First-principles data

Crystal; Case; Theory; Remark; Result
disordered RuO2 layer on Ru(0001), with 3.8 OH per nm² (a model of ruthenium's native oxide); "reaction O-H* + Hf(NMe2)4 → O-Hf(NMe2)3* + HNMe2 (Hf(NMe2)4 = tetrakis(dimethylamido)hafnium) at a full inhibitor layer of (dimethylamino)trimethylsilane (bound by SiMe3(NMe2) + H* → SiC3H9* + C2H7N; 2.5 per nm²), 1.57 nm² cell"; r2SCAN+rVV10; "a surface atom is drawn up, over an unknown barrier; its electronic state is in doubt; one patch of a glass that a learned potential made"; "Bader partial charge on the reacting O atom in the transition-state structure -1.20 e; Bader partial charge on the reacting H atom in the transition-state structure 0.58 e; Bader partial charge on the reacting Hf atom in the transition-state structure 2.49 e; Bader partial charge on the reacting N atom in the transition-state structure -1.23 e"
adsorbate-free amorphous HfO2; "etch step *Hf + *OH + HF(g) → *Hf-F + H2O(g) (HF turning OH into H2O; once the site has reacted with 1 HF), cell area 1.19 nm²"; r2SCAN+rVV10; one patch of a glass that a learned potential made; "net Bader charge on the reacting O atom at the saddle point -1.34 e; net Bader charge on the reacting F atom at the saddle point -0.75 e; net Bader charge on the reacting H atom at the saddle point 0.69 e"
a-SiO2 with an OH site density of 4.1 sites/nm²; "reaction O-H* + Ru(tmm)(CO)3 → O-Ru(CO)3(tmm·H)* (Ru(tmm)(CO)3 = tricarbonyl(trimethylenemethane)ruthenium) at a full inhibitor layer of 1,2,4-triazole (bound by triazole + OH* → C2H2N3* + H2O; 3.4 per nm²), supercell area of 1.45 nm²"; r2SCAN+rVV10; "an unconfirmed saddle; one patch of a glass that a learned potential made; the slab has a lower form"; "Bader partial charge on the reacting O atom in the transition-state structure -1.52 e; Bader partial charge on the reacting H atom in the transition-state structure 0.33 e; Bader partial charge on the reacting Ru atom in the transition-state structure 0.93 e; Bader partial charge on the reacting C atom in the transition-state structure -0.27 e"
fluorinated β-Ga2O3(010), with 2.9 terminal F and 8.7 bridging F per nm²; etch step *GaF3 + HCl(g) → *GaF3-Cl + H (on 1 O) (HCl splitting its H-Cl bond), in-plane cell area of 1.37 nm²; r2SCAN+rVV10; "the surface is metastable, as it has a lower form; charges from the smooth valence density"; "q_Bader(reacting O) at the TS -1.27 e; q_Bader(reacting Ga) at the TS 2.01 e; q_Bader(reacting Cl) at the TS -0.52 e; q_Bader(reacting H) at the TS 0.52 e"
amorphous Al2O3 with 7.2 OH per nm²; "reaction O-H* + Ru(tmm)(CO)3 → O-Ru(CO)3(tmm·H)* (Ru(tmm)(CO)3 = tricarbonyl(trimethylenemethane)ruthenium) at a full inhibitor layer of (dimethylamino)trimethylsilane (bound by SiMe3(NMe2) + H* → SiC3H9* + C2H7N; 2.7 per nm²), 1.11 nm² cell"; r2SCAN+rVV10; "one patch of a glass that a learned potential made; the slab has a lower form"; "Bader partial charge on the reacting O atom in the transition-state structure -1.61 e; Bader partial charge on the reacting H atom in the transition-state structure 0.29 e; Bader partial charge on the reacting Ru atom in the transition-state structure 0.95 e; Bader partial charge on the reacting C atom in the transition-state structure -0.24 e"
hydroxylated h-La2O3(0001) with 10.0 OH/nm²; "reaction O-H* + O-Hf(C5H5)(NMe2)2* → (O)2Hf(C5H5)(NMe2)* + HNMe2 (later ligand exchange; following O-H* + HfCp(NMe2)3 → O-Hf(C5H5)(NMe2)2* + HNMe2; the grafted Hf is bonded to one O and one OH of the surface), surface supercell of 1.20 nm²"; r2SCAN+rVV10; -; "q_Bader of the reacting O atom at the TS -1.35 e; q_Bader of the reacting H atom at the TS 0.53 e; q_Bader of the reacting Hf atom at the TS 2.49 e; q_Bader of the reacting N atom at the TS -1.21 e"
Cu2O(100) surface bearing 5.6 bridging OH groups per nm², representing the native oxide of copper; "reaction O-H* + Ru(tmm)(CO)3 → O-Ru(CO)3(tmm·H)* (Ru(tmm)(CO)3 = tricarbonyl(trimethylenemethane)ruthenium) at a full inhibitor layer of 3-hexyne (bound by hexyne + H* → C6H11*; 2.8 per nm²), supercell area of 1.43 nm²"; r2SCAN+rVV10; -; "Bader partial charge on the reacting O atom in the transition-state structure -1.14 e; Bader partial charge on the reacting H atom in the transition-state structure 0.43 e; Bader partial charge on the reacting Ru atom in the transition-state structure 1.04 e; Bader partial charge on the reacting C atom in the transition-state structure -0.20 e"
a-TiO2 with an OH site density of 4.1 sites/nm²; "reaction O-H* + Ru(tmm)(CO)3 → O-Ru(CO)3(tmm·H)* (Ru(tmm)(CO)3 = tricarbonyl(trimethylenemethane)ruthenium) at a full inhibitor layer of pyridine (bound by pyridine + H* → C5H6N*; 1.4 per nm²), supercell area of 1.46 nm²"; r2SCAN+rVV10; "an unconfirmed saddle; one patch of a glass that a learned potential made; the reference layer relaxed to a lower form"; "Bader partial charge on the reacting O atom in the transition-state structure -1.18 e; Bader partial charge on the reacting H atom in the transition-state structure 0.60 e; Bader partial charge on the reacting Ru atom in the transition-state structure 0.96 e; Bader partial charge on the reacting C atom in the transition-state structure -0.10 e"
amorphous Si3N4 with 4.3×10¹⁴ cm⁻² NH2 and 4.3×10¹⁴ cm⁻² NH; "reaction [CHO2]* + Ru(tmm)(CO)3 → [CHO2]Ru(tmm)(CO)2* + CO (Ru(tmm)(CO)3 = tricarbonyl(trimethylenemethane)ruthenium) at a full inhibitor layer of HCOOH (bound by HCOOH + NH2* → CHO2* + NH3; 4.3 per nm²), less one molecule per cell,, supercell area of 1.16 nm²"; r2SCAN+rVV10; "one patch of a glass that a learned potential made; the slab has a lower form"; "Bader partial charge on the reacting O atom in the transition-state structure -1.22 e; Bader partial charge on the reacting Ru atom in the transition-state structure 0.88 e; Bader partial charge on the reacting C atom in the transition-state structure 1.14 e"
InGaZnO4 (amorphous, OH coverage 6.9 nm⁻²); reaction OH* + N2H4 → NHNH2* + H2O (surface group's replacement), simulation cell of area 1.16 nm²; r2SCAN+rVV10; "one patch of a glass that a learned potential made; charges from the smooth valence density"; "QTAIM charge on the reacting O atom at the transition state -1.31 e; QTAIM charge on the reacting Ga atom at the transition state 1.88 e; QTAIM charge on the reacting N atom at the transition state -0.93 e; QTAIM charge on the reacting H atom at the transition state 0.58 e"
Ta2O5 (amorphous, OH coverage 4.7 nm⁻²); reaction O-H* + HfCl4 → O-HfCl3* + HCl (first ligand exchange), simulation cell of area 1.27 nm²; r2SCAN+rVV10; "one patch of a glass that a learned potential made; charges from the smooth valence density"; "QTAIM charge on the reacting O atom at the transition state -1.21 e; QTAIM charge on the reacting H atom at the transition state 0.47 e; QTAIM charge on the reacting Hf atom at the transition state 2.49 e; QTAIM charge on the reacting Cl atom at the transition state -0.54 e"